Calculations on GaAl2Se3 [C2/m] with MS0 yield an electron effective mass of 0.57 m_e.

With r²SCAN+rVV10, we obtain for Ge₂O₃ [R3̄] an electron effective mass of 1.15 m_e.

With MS1, we obtain for LaAuS2 [Pmma] (remark: doubtful: the gap is so narrow that the bands may be inverted) an electron effective mass of 0.50 m_e.

Calculations on HgTeCl [P1̄] with r²SCAN+D3(BJ)+SOC yield an electron effective mass of 0.21 m_e.